Computed values

formula; space group; functional; result; measured
CsBe₂P₃O₁₀; C2/c, No. 15; r2SCAN; "5p orbital population per Cs atom (occupied states) 6.0; band center ε_5p − E_VBM of occupied Cs states -5.16 eV; 3p orbital population per P atom (occupied states) 1.1; band center ε_3p − E_VBM of occupied P states -5.35 eV; 2p orbital population per O atom (occupied states) 5.0; band center ε_2p − E_VBM of occupied O states -2.84 eV"; -
RbLiUCl₆; P-31c, No. 163; r2SCAN+U; "electric field gradient Vzz at Rb -2.04 ×10²¹ V/m²; η of the EFG at Rb 0.00; Rb quadrupolar coupling magnitude 6.59 MHz; highest Rb NQR frequency 3.29 MHz; electric field gradient Vzz at Li -0.014 ×10²¹ V/m²; η of the EFG at Li 0.00"; -
Cs₃Bi₂Br₆Cl₃; P-3m1, No. 164; r2SCAN + SOC; "spin splitting of the valence band 0.00 meV; spin-splitting coefficient αVB 0.00 eV Å; SOC-induced conduction-band spin splitting 0.00 meV; conduction-band spin-splitting coefficient α 0.00 eV Å"; -
TiW₇; Im-3m, No. 229; r2SCAN; "mean Bader basin volume V_Bader of Ti 9.3 Å³; mean Bader basin volume V_Bader of W 16.7 Å³"; -
BaTa2V2O11; R-3m; r2SCAN; "in-plane electron effective mass m*ab 0.93 mₑ; conduction-band effective mass along c 2.5 mₑ"; -
Hf₂ZrCu₆; P6/mmm, No. 191; r2SCAN; "average net Bader charge per Hf atom 1.38 e; average net Bader charge per Zr atom 1.34 e; average net Bader charge per Cu atom -0.68 e"; -
ZrCo₂SiB; I4mm, No. 107; r2SCAN; "σ_abs/V for a small spherical nanoparticle in water at λ = 400–700 nm 17 μm²/μm³; σ_abs/V for a small spherical nanoparticle in water at λ = 700–1350 nm 5.2 μm²/μm³"; -
Ba₃MgRe₂N₆; P-3m1, No. 164; r2SCAN; "5p orbital population per Ba atom (occupied states) 6.0; band center ε_5p − E_VBM of occupied Ba states -12.46 eV; 5d orbital population per Re atom (occupied states) 4.7; band center ε_5d − E_VBM of occupied Re states -3.65 eV; 2p orbital population per N atom (occupied states) 4.3; band center ε_2p − E_VBM of occupied N states -2.85 eV"; -
MgZr₅Ni₆; Immm, No. 71; r2SCAN; average interband ε₂ between 800 and 2500 nm 41; -
ordered KMg₀.₅Cd₀.₅As; P-4m2, No. 115; r2SCAN+rVV10 shifted to the HSE06 gap; "long-wavelength limit of the optical refractive index n∞ 2.73; electronic dielectric constant 7.47; n at 589 nm 3.11; static electronic birefringence 0.113; refractive-index anisotropy at 589 nm 0.029; direct absorption onset at α = 1 μm⁻¹ 1.38 eV"; -
RhPSe; P2₁3, No. 198; r2SCAN; "energy above the convex hull 20 meV atom⁻¹; cohesive energy of the solid 4.52 eV per atom; volumetric mass density 7.15 g/cm3"; density 7.26 g/cm³ (pyrite type, 298 K, ordered, X-ray density)
Sn₃AsTe₂; I4/mmm, No. 139; r2SCAN+rVV10; "nearest-neighbour Sn–As distance 2.81 angstrom; nearest-neighbour Sn–Te distance 3.06 angstrom"; -
ordered Ba₁.₅Sr₀.₅LaTe₃; C2/m, No. 12; r2SCAN+rVV10; bulk modulus B 42 GPa; -
Nb₂S; P4/nmm, No. 129; r2SCAN+rVV10; "N_4d(EF) of Nb in states/(eV·Nb atom) 0.87; N_3p(EF) of S in states/(eV·S atom) 0.15"; -
O3-NaScO₂; -; HSE06; "calculated smallest direct band-gap energy Eg,dir 6.54 eV; calculated energy gap including spin-orbit interaction 5.82 eV"; -
Ni₂IrPt; R-3m, No. 166; r2SCAN; Fermi-level density of states 0.77 per eV per atom; -